harmonic transition-state theory on optB88-vdW//rev-vdW-DF2 gives cyclo[C(CH2CH3)(SiCl)CHCHCHCH]* → EtCp* + SiCl* on Si-terminated NiSi2(111) (remark: the same calculation in rev-vdW-DF2 missed its lab check on barriers; no saddle, as the path falls straight to the products) a base-10 logarithm of the forward reaction rate constant in s⁻¹ at 200 °C of 10.1, a base-10 logarithm of the forward reaction rate constant in s⁻¹ at 300 °C of 10.8, a base-10 logarithm of the forward reaction rate constant in s⁻¹ at 400 °C of 11.3 and a base-10 logarithm of the per-site reverse rate constant in s⁻¹ at 300 °C and unit coverages of 10.0.
harmonic transition-state theory on optB88-vdW//rev-vdW-DF2 gives the conversion of cyclo[CCH2CHCHCHCH2CH2CH]* to cyclo[CCHCH2CH2CHCHCHCH]* + H* over IrSi(011) (Si-terminated, axes chosen so that b < a < c) (remark: the same calculation in rev-vdW-DF2 missed its lab check on barriers) a base-10 logarithm of the forward reaction rate constant in s⁻¹ at 200 °C of 8.7, a base-10 logarithm of the forward reaction rate constant in s⁻¹ at 300 °C of 9.5, a base-10 logarithm of the forward reaction rate constant in s⁻¹ at 400 °C of 10.1 and a base-10 logarithm of the per-site reverse rate constant in s⁻¹ at 300 °C and unit coverages of 10.8.
harmonic transition-state theory on RPBE//rev-vdW-DF2 gives the elementary step *NH → *H + *N on Ir(111) a base-10 logarithm of the forward reaction rate constant in s⁻¹ at 200 °C of 2.1, a base-10 logarithm of the forward reaction rate constant in s⁻¹ at 300 °C of 4.1, a base-10 logarithm of the forward reaction rate constant in s⁻¹ at 400 °C of 5.5 and a base-10 logarithm of the per-site reverse rate constant in s⁻¹ at 300 °C and unit coverages of 4.7.
harmonic transition-state theory on r2SCAN+rVV10//rev-vdW-DF2 predicts that the elementary step CH2NH2* + * → CH2* + NH2* on Rh(111) (remark: the same calculation in rev-vdW-DF2 missed its lab check on barriers; the slab's lower magnetic state isn't used) has a base-10 logarithm of the forward reaction rate constant in s⁻¹ at 200 °C of -1.2, a base-10 logarithm of the forward reaction rate constant in s⁻¹ at 300 °C of 1.4, a base-10 logarithm of the forward reaction rate constant in s⁻¹ at 400 °C of 3.2 and a base-10 logarithm of the per-site reverse rate constant in s⁻¹ at 300 °C and unit coverages of -0.6.
harmonic transition-state theory on r2SCAN+rVV10//rev-vdW-DF2 predicts that CHC(CF)O(ads) → CHC(C)O(ads) + F(ads) on the Cu(111) surface (remark: the same calculation in rev-vdW-DF2 missed its lab check on barriers) has a base-10 logarithm of the forward reaction rate constant in s⁻¹ at 200 °C of 4.2, a base-10 logarithm of the forward reaction rate constant in s⁻¹ at 300 °C of 5.8, a base-10 logarithm of the forward reaction rate constant in s⁻¹ at 400 °C of 6.9 and a base-10 logarithm of the per-site reverse rate constant in s⁻¹ at 300 °C and unit coverages of 3.5.
harmonic transition-state theory on RPBE//rev-vdW-DF2 predicts that CH2CHCCH(ads) → CHCHCCH(ads) + H(ads) on CoSi2(110) with mixed Co/Si termination has a base-10 logarithm of the forward reaction rate constant in s⁻¹ at 200 °C of 6.5, a base-10 logarithm of the forward reaction rate constant in s⁻¹ at 300 °C of 7.6, a base-10 logarithm of the forward reaction rate constant in s⁻¹ at 400 °C of 8.4, a base-10 logarithm of the per-site reverse rate constant in s⁻¹ at 300 °C and unit coverages of 7.2 and a log₁₀ of the surface reaction probability per collision from the gas phase at 300 °C of 0.0.
harmonic transition-state theory on optB88-vdW//rev-vdW-DF2 gives COOH(ads) → CO(ads) + OH(ads) on Al3Ti(110) with Al termination (remark: the same calculation in rev-vdW-DF2 missed its lab check on barriers) a base-10 logarithm of the forward reaction rate constant in s⁻¹ at 200 °C of 10.1, a base-10 logarithm of the forward reaction rate constant in s⁻¹ at 300 °C of 10.6, a base-10 logarithm of the forward reaction rate constant in s⁻¹ at 400 °C of 10.9 and a base-10 logarithm of the per-site reverse rate constant in s⁻¹ at 300 °C and unit coverages of -1.6.
harmonic transition-state theory on RPBE//rev-vdW-DF2 gives the reaction Al(CH3CH(CH2)CH3)Cl2* → AlCl2* + CH3CH(CH2)CH3* on Al/Ni-terminated NiAl(110) a base-10 logarithm of the forward reaction rate constant in s⁻¹ at 200 °C of 5.1, a base-10 logarithm of the forward reaction rate constant in s⁻¹ at 300 °C of 6.5, a base-10 logarithm of the forward reaction rate constant in s⁻¹ at 400 °C of 7.4, a base-10 logarithm of the per-site reverse rate constant in s⁻¹ at 300 °C and unit coverages of 9.6 and a log₁₀ of the surface reaction probability per collision from the gas phase at 300 °C of -8.2.
harmonic transition-state theory on optB88-vdW//rev-vdW-DF2 predicts that CH2C(ads) → CHC(ads) + H(ads) on TiN(100) with mixed N/Ti termination (remark: the same calculation in rev-vdW-DF2 missed its lab check on barriers) has a base-10 logarithm of the forward reaction rate constant in s⁻¹ at 200 °C of 0.2, a base-10 logarithm of the forward reaction rate constant in s⁻¹ at 300 °C of 2.7, a base-10 logarithm of the forward reaction rate constant in s⁻¹ at 400 °C of 4.4 and a base-10 logarithm of the per-site reverse rate constant in s⁻¹ at 300 °C and unit coverages of 6.6.
harmonic transition-state theory on rev-vdW-DF2 predicts that dissociation of adsorbed CH into C and H adatoms on the Si-terminated TaSi2(10-12) surface (remark: this method missed its lab check on barriers; the surface itself rearranges) has a base-10 logarithm of the forward reaction rate constant in s⁻¹ at 200 °C of -0.9, a base-10 logarithm of the forward reaction rate constant in s⁻¹ at 300 °C of 1.6, a base-10 logarithm of the forward reaction rate constant in s⁻¹ at 400 °C of 3.4 and a base-10 logarithm of the per-site reverse rate constant in s⁻¹ at 300 °C and unit coverages of 7.7.
harmonic transition-state theory on optB88-vdW//rev-vdW-DF2 predicts that the decomposition of adsorbed cyclo[CH(SiH)CHCHCHCH] to surface-bound cyclopentadienyl and SiH on the silicon-terminated (10-11) face of hexagonal MoSi2 (remark: the same calculation in rev-vdW-DF2 missed its lab check on barriers) has a base-10 logarithm of the forward reaction rate constant in s⁻¹ at 200 °C of 5.1, a base-10 logarithm of the forward reaction rate constant in s⁻¹ at 300 °C of 6.6, a base-10 logarithm of the forward reaction rate constant in s⁻¹ at 400 °C of 7.7 and a base-10 logarithm of the per-site reverse rate constant in s⁻¹ at 300 °C and unit coverages of 7.9.
harmonic transition-state theory on rev-vdW-DF2 predicts that dissociation of adsorbed SiBrCH3 into SiCH3* and Br* on Si-terminated Mo3Si(110) (remark: this method missed its lab check on barriers) has a base-10 logarithm of the forward reaction rate constant in s⁻¹ at 200 °C of 11.1, a base-10 logarithm of the forward reaction rate constant in s⁻¹ at 300 °C of 11.4, a base-10 logarithm of the forward reaction rate constant in s⁻¹ at 400 °C of 11.7 and a base-10 logarithm of the per-site reverse rate constant in s⁻¹ at 300 °C and unit coverages of 10.1.
harmonic transition-state theory on r2SCAN+rVV10//rev-vdW-DF2 gives the reaction Ta((CH3)3CNH)(NH3)* → Ta((CH3)3CNH)(NH2)* + H* on N-terminated ε-TaN(10-11) (remark: the same calculation in rev-vdW-DF2 missed its lab check on barriers; the barrier may be too low, as DFT didn't follow the whole path) a base-10 logarithm of the forward reaction rate constant in s⁻¹ at 200 °C of 8.4, a base-10 logarithm of the forward reaction rate constant in s⁻¹ at 300 °C of 9.1, a base-10 logarithm of the forward reaction rate constant in s⁻¹ at 400 °C of 9.6 and a base-10 logarithm of the per-site reverse rate constant in s⁻¹ at 300 °C and unit coverages of -3.5.
harmonic transition-state theory on RPBE//rev-vdW-DF2 gives surface decomposition of SiBr2Cl2* to SiBrCl2* + Br* on the Si termination of tetragonal-phase WSi2(112) (remark: the reactant is unbound in this method, so this means little) a base-10 logarithm of the forward reaction rate constant in s⁻¹ at 200 °C of 6.3, a base-10 logarithm of the forward reaction rate constant in s⁻¹ at 300 °C of 7.4 and a base-10 logarithm of the forward reaction rate constant in s⁻¹ at 400 °C of 8.2.
harmonic transition-state theory on optB88-vdW//rev-vdW-DF2 gives SiH2F(ads) → SiHF(ads) + H(ads) on NiSi(111) with mixed Ni/Si termination (remark: the same calculation in rev-vdW-DF2 missed its lab check on barriers) a base-10 logarithm of the forward reaction rate constant in s⁻¹ at 200 °C of 7.2, a base-10 logarithm of the forward reaction rate constant in s⁻¹ at 300 °C of 8.1, a base-10 logarithm of the forward reaction rate constant in s⁻¹ at 400 °C of 8.8 and a base-10 logarithm of the per-site reverse rate constant in s⁻¹ at 300 °C and unit coverages of 4.4.
harmonic transition-state theory on rev-vdW-DF2 gives the surface reaction cyclo[CH2CH2CH2CHCH](ads) → cyclo[CH2CH2CHCHCH](ads) + H(ads) on Al3Sc(111) with mixed Al/Sc termination (remark: this method missed its lab check on barriers) a base-10 logarithm of the forward reaction rate constant in s⁻¹ at 200 °C of 7.9, a base-10 logarithm of the forward reaction rate constant in s⁻¹ at 300 °C of 8.9, a base-10 logarithm of the forward reaction rate constant in s⁻¹ at 400 °C of 9.6, a base-10 logarithm of the per-site reverse rate constant in s⁻¹ at 300 °C and unit coverages of 8.6 and a log₁₀ of the surface reaction probability per collision from the gas phase at 300 °C of -1.7.
harmonic transition-state theory on rev-vdW-DF2 gives the reaction CoCp2* + O* → Co(cyclo[CCHCHCHCH])(Cp)* + OH* on Co(0001) (remark: this method missed its lab check on barriers) a log₁₀(k_1/s⁻¹), forward step, per site with θ = 1 for each adsorbed reactant, T = 200 °C of 5.3, a log₁₀(k_1/s⁻¹), forward step, per site with θ = 1 for each adsorbed reactant, T = 300 °C of 6.5, a log₁₀(k_1/s⁻¹), forward step, per site with θ = 1 for each adsorbed reactant, T = 400 °C of 7.4 and a base-10 logarithm of the per-site reverse rate constant in s⁻¹ at 300 °C and unit coverages of -5.1.
harmonic transition-state theory on RPBE//rev-vdW-DF2 predicts that the reaction SiH3SiH* → SiH3* + SiH* on Ru/Si-terminated CsCl-type RuSi(110) (remark: a bond is so stretched that an adsorbate may be little more than its pieces) has a base-10 logarithm of the forward reaction rate constant in s⁻¹ at 200 °C of 6.4, a base-10 logarithm of the forward reaction rate constant in s⁻¹ at 300 °C of 7.5 and a base-10 logarithm of the forward reaction rate constant in s⁻¹ at 400 °C of 8.3.
harmonic transition-state theory on RPBE//rev-vdW-DF2 gives the reaction cyclo[CCCH2CH2CHCHCH2CH]* → cyclo[CCCH2CH2CCHCH2CH]* + H* on Ru(0001) a base-10 logarithm of the forward reaction rate constant in s⁻¹ at 200 °C of 10.3, a base-10 logarithm of the forward reaction rate constant in s⁻¹ at 300 °C of 10.9, a base-10 logarithm of the forward reaction rate constant in s⁻¹ at 400 °C of 11.2 and a base-10 logarithm of the per-site reverse rate constant in s⁻¹ at 300 °C and unit coverages of 8.9.
harmonic transition-state theory on r2SCAN+rVV10//rev-vdW-DF2 predicts that the reaction SiH2Cl2* → SiH2Cl* + Cl* on Si-terminated ZrSi2(021) (axes c < a < b) (remark: the same calculation in rev-vdW-DF2 missed its lab check on barriers; DFT didn't follow the whole path) has a base-10 logarithm of the forward reaction rate constant in s⁻¹ at 200 °C of 10.1, a base-10 logarithm of the forward reaction rate constant in s⁻¹ at 300 °C of 10.5, a base-10 logarithm of the forward reaction rate constant in s⁻¹ at 400 °C of 10.7, a base-10 logarithm of the per-site reverse rate constant in s⁻¹ at 300 °C and unit coverages of -3.8 and a log₁₀ of the surface reaction probability per collision from the gas phase at 300 °C of -2.1.
harmonic transition-state theory on rev-vdW-DF2 gives the reaction Mo(N(CH3)2)3N* → Mo(N(CH3)2)2N* + N(CH3)2* on Mo/N-terminated β-Mo2N(001) (remark: this method missed its lab check on barriers) a base-10 logarithm of the forward reaction rate constant in s⁻¹ at 200 °C of 6.4, a base-10 logarithm of the forward reaction rate constant in s⁻¹ at 300 °C of 7.6, a base-10 logarithm of the forward reaction rate constant in s⁻¹ at 400 °C of 8.4 and a base-10 logarithm of the per-site reverse rate constant in s⁻¹ at 300 °C and unit coverages of 6.2.
harmonic transition-state theory on rev-vdW-DF2 predicts that the reaction Ti(CH3CH(CH3)O)3(CH3C(CH3)O)* → Ti(CH3CH(CH3)O)3* + CH3C(CH3)O* on Si-terminated C54-TiSi2(111) (remark: this method missed its lab check on barriers) has a base-10 logarithm of the forward reaction rate constant in s⁻¹ at 200 °C of 5.3, a base-10 logarithm of the forward reaction rate constant in s⁻¹ at 300 °C of 6.7, a base-10 logarithm of the forward reaction rate constant in s⁻¹ at 400 °C of 7.7 and a base-10 logarithm of the per-site reverse rate constant in s⁻¹ at 300 °C and unit coverages of 2.5.
harmonic transition-state theory on r2SCAN+rVV10//rev-vdW-DF2 predicts that the dissociation of adsorbed CH3C(CH2)CH2 into adsorbed trimethylenemethane and H on Mo(111) (tmm: trimethylenemethane) (remark: the same calculation in rev-vdW-DF2 missed its lab check on barriers) has a base-10 logarithm of the forward reaction rate constant in s⁻¹ at 200 °C of 9.9, a base-10 logarithm of the forward reaction rate constant in s⁻¹ at 300 °C of 10.4, a base-10 logarithm of the forward reaction rate constant in s⁻¹ at 400 °C of 10.7 and a base-10 logarithm of the per-site reverse rate constant in s⁻¹ at 300 °C and unit coverages of 5.0.
harmonic transition-state theory on optB88-vdW//rev-vdW-DF2 predicts that scission of surface-bound Ir(CH2CHCH2)(CO)3 into surface-bound Ir(CH2CHCH2)(CO)2 and CO on the Al/Ir termination of IrAl(110) (remark: the same calculation in rev-vdW-DF2 missed its lab check on barriers) has a base-10 logarithm of the forward reaction rate constant in s⁻¹ at 200 °C of 7.5, a base-10 logarithm of the forward reaction rate constant in s⁻¹ at 300 °C of 8.4, a base-10 logarithm of the forward reaction rate constant in s⁻¹ at 400 °C of 9.1, a base-10 logarithm of the per-site reverse rate constant in s⁻¹ at 300 °C and unit coverages of 0.4 and a log₁₀ of the surface reaction probability per collision from the gas phase at 300 °C of 0.0.